Computed values

## LiMo3Te6 (P-3m1)
PBE+D3(BJ) results
density: 7.733 g/cm³
mean distance to the nearest neighbour: 2.744 Å
lattice constant a: 3.489 Å
lattice constant c: 21.59 Å
mean distance from the Te site to its first shell of neighbours: 2.760 Å

## Nb<sub>2</sub>O<sub>8</sub>TiV (Cm, no. 8)
MACE-MPA-0 (machine-learned potential) results
volume: 13 Å³/atom

## Na2HCl (R-3m)
revTPSS results
computed band gap: 4.5 eV

## MoRh<sub>3</sub>Zr<sub>2</sub> (R-3m, no. 166), +1.5% biaxial strain in the (0001) plane
PET-OMat-S (machine-learned potential) results
volume: 17 Å³/atom